Computed values

crystal, space group, method, theoretical min. direct gap [eV]
delafossite AgAlO2, R-3m, PBEsol, 2.871